DFT results

HfZrC2 (P4/mmm) was studied in r2SCAN+rVV10 (remark: doubtful: it includes the strain energy of another functional's geometry), where its energy relative to the composition-weighted average of ZrC and HfC in their Fm-3m forms equals 5.975 meV per atom.